{"formula": "tetragonal PtTa", "sg": "No. 129", "xc": "hybrid DFT (HSE06)", "remark": "doubtful: it includes the strain energy of another functional's geometry", "energy relative to the P4/mmm phase [meV per atom]": -22.91}
{"formula": "rhombohedral SSeSr2", "sg": "No. 160", "xc": "DFT (PBEsol)", "energy relative to the P4/mmm phase [meV per atom]": 75.24}
{"formula": "orthorhombic InNb3", "sg": "No. 65", "xc": "rev-vdW-DF2", "remark": "doubtful: it includes the strain energy of another functional's geometry", "energy relative to the P4/mmm phase [meV per atom]": 69.17}